Simulation summary

DFT-PBEsol gives Zr3Ge3N8 (#146) a density of 5.735 g/cm³, a mean distance to the nearest neighbour of 1.898 Å, a lattice constant a of 9.412 Å, a lattice constant c of 6.834 Å and a mean distance from the Zr site to its 4 nearest neighbours of 2.117 Å. DFT-PBE gives Cs2SrPbCl6 (P4/mmm) a density of 3.413 g/cm³, a mean distance to the nearest neighbour of 3.099 Å, a lattice constant a of 5.726 Å, a lattice constant c of 11.47 Å and a mean distance from the Sr site to its 6 nearest neighbours of 2.864 Å. DFT-r2SCAN gives CaTaPd4P4 (#12) a density of 7.684 g/cm³, a mean distance to the nearest neighbour of 2.381 Å, a lattice constant a of 11.18 Å, a lattice constant b of 3.908 Å, a lattice constant c of 8.237 Å and a β of the conventional cell of 112.2 °. DFT-r2SCAN gives Pb3Sn2TiO9 (#6) a density of 8.652 g/cm³, a mean distance to the nearest neighbour of 2.066 Å, a lattice constant a of 4.123 Å, a lattice constant b of 4.040 Å, a lattice constant c of 12.11 Å and a β of the conventional cell of 90.57 °. PBE+D3(BJ) predicts that TaSe2 (#205) has a density of 8.888 g/cm³, a mean distance to the nearest neighbour of 2.596 Å, a lattice constant a of 6.327 Å and a shortest distance from Ta to another atom of 2.596 Å. When TaSe2 (2H, P63/mmc) is measured, the density is 8.66 g/cm³. DFT-PBE predicts that NaCl-type YbS has a density of 7.548 g/cm³. As measured, YbS (Fm-3m) has a density of 7.38 g/cm³. DFT-PBEsol predicts that InGa2N2Sb (#119) has a density of 6.333 g/cm³, a mean distance to the nearest neighbour of 2.150 Å, a lattice constant a of 3.563 Å, a lattice constant c of 16.69 Å and a mean distance from the N site to its 4 nearest neighbours of 2.105 Å. DFT-PBE predicts that phenacite-type Ge3N4 (P63 before optimization) has a density of 5.108 g/cm³, a mean distance to the nearest neighbour of 1.853 Å, a lattice constant a of 8.128 Å, a lattice constant c of 3.113 Å and a shortest distance from Ge to another atom of 1.852 Å. When it is measured, a = 8.028, c = 3.077 Å (β). When Ge3N4 (phase not stated) is measured, the density is 5.24 g/cm³ (298 K). DFT-PBE predicts that PbSi11 (#8) has a density of 3.278 g/cm³, a mean distance to the nearest neighbour of 2.384 Å, a lattice constant a of 17.26 Å, a lattice constant b of 3.940 Å, a lattice constant c of 7.901 Å and a β of the conventional cell of 103.3 °. DFT-PBE predicts that Pt2Cu3 (#194) has a density of 11.87 g/cm³, a mean distance to the nearest neighbour of 2.522 Å, a lattice constant a of 3.843 Å, a lattice constant c of 12.70 Å and a mean distance from the Cu site to its first shell of neighbours of 2.544 Å. DFT-PBE gives 3C-SiC a density of 3.151 g/cm³, a mean distance to the nearest neighbour of 1.900 Å, a lattice constant a of 4.389 Å and a mean distance from the C site to its 4 nearest neighbours of 1.900 Å. As measured, it has a density of 3.16 g/cm³ (β) and a = 4.35 Å (β, cubic). DFT-PBEsol gives Sb2CoNiO6 (P4mm) a density of 6.850 g/cm³, a mean distance to the nearest neighbour of 1.940 Å, a lattice constant a of 3.628 Å, a lattice constant c of 8.420 Å and a mean distance from the Sb site to its first shell of neighbours of 2.363 Å. DFT-PBEsol gives TcO2 (I41/amd) a density of 5.931 g/cm³, a mean distance to the nearest neighbour of 1.969 Å, a lattice constant a of 3.786 Å, a lattice constant c of 10.15 Å and a shortest distance from Tc to another atom of 1.969 Å. In the lab, TcO2 (P21/c) shows a density of 6.9 g/cm³. PBE+D3(BJ) predicts that ScB2Sb3 (#187) has a density of 5.297 g/cm³, a mean distance to the nearest neighbour of 2.317 Å, a lattice constant a of 3.708 Å, a lattice constant c of 22.73 Å and a mean distance from the Sc site to its first shell of neighbours of 2.322 Å. DFT-PBEsol predicts that GaAlP2 (#156) has a density of 3.247 g/cm³, a mean distance to the nearest neighbour of 2.359 Å, a lattice constant a of 3.847 Å, a lattice constant c of 6.332 Å and a mean distance from the P site to its 4 nearest neighbours of 2.362 Å. DFT-PBEsol gives SnHf3O8 (#71) a density of 8.776 g/cm³, a mean distance to the nearest neighbour of 2.071 Å, a lattice constant a of 6.404 Å, a lattice constant b of 6.779 Å, a lattice constant c of 6.818 Å and a mean distance from the Hf site to its 6 nearest neighbours of 2.076 Å. DFT-PBE gives AlLuO3 (#156) a density of 6.809 g/cm³, a mean distance to the nearest neighbour of 1.931 Å, a lattice constant a of 3.255 Å, a lattice constant c of 6.644 Å and a mean distance from the Al site to its 4 nearest neighbours of 1.871 Å. In the lab, AlLuO3 (perovskite, Pnma) shows a density of 8.34 g/cm³ (single crystal). rev-vdW-DF2 predicts that hexagonal H2CdO2 has a density of 4.846 g/cm³, a mean distance to the nearest neighbour of 1.249 Å, a lattice constant a of 3.545 Å, a lattice constant c of 4.611 Å and a mean distance from the Cd site to its 6 nearest neighbours of 2.328 Å. Experimentally, it has a density of 4.79 g/cm³ (hexagonal) and a = 3.48, c = 4.67 Å (CdI2 type). DFT-PBE predicts that Sc3Ga2N5 (#139) has a density of 5.237 g/cm³, a mean distance to the nearest neighbour of 2.184 Å, a lattice constant a of 3.141 Å, a lattice constant c of 22.14 Å and a mean distance from the Ga site to its 6 nearest neighbours of 2.212 Å. DFT-PBE predicts that fcc Ti has a density of 4.585 g/cm³, a mean distance to the nearest neighbour of 2.905 Å, a lattice constant a of 4.109 Å and a mean distance from the Ti site to its 12 nearest neighbours of 2.905 Å. In experiments on Ti (fcc, Fm-3m), a = 4.116 Å (film, nanostructure, nanocrystalline, ECR plasma sputtered on NaCl, X-ray and electron diffraction). In experiments on Ti (α, hexagonal, P63/mmc), the density is 4.5 g/cm³. DFT-PBEsol predicts that MgZnO2 (P3m1) has a density of 4.269 g/cm³, a mean distance to the nearest neighbour of 1.972 Å, a lattice constant a of 3.266 Å, a lattice constant c of 5.125 Å and a shortest distance from Zn to another atom of 1.979 Å. DFT-PBEsol predicts that cubic VO ((110) in-plane biaxial strain of -1.5%) has a density of 6.089 g/cm³, a mean distance to the nearest neighbour of 2.064 Å, a shortest distance from V to its first shell of neighbours of 2.064 Å, a longest distance from V to its first shell of neighbours of 2.106 Å and a strain normal to the (110) plane of 2.272 %. In experiments on unstrained VO (cubic, defect NaCl type, Fm-3m), the density is 5.76 g/cm³. DFT-PBE gives Co3Cu3Sn2 (#160) a density of 9.127 g/cm³, a mean distance to the nearest neighbour of 2.585 Å, a lattice constant a of 4.247 Å, a lattice constant c of 21.13 Å and a mean distance from the Co site to its first shell of neighbours of 2.744 Å. DFT-PBEsol gives AlSb a density of 4.232 g/cm³, a mean distance to the nearest neighbour of 2.666 Å, a lattice constant a of 6.157 Å and a mean distance from the Al site to its 4 nearest neighbours of 2.666 Å. When AlSb (F-43m) is measured, the density is 4.26 g/cm³ (cubic, 298 K) and a = 6.136 Å (sphalerite, 298 K).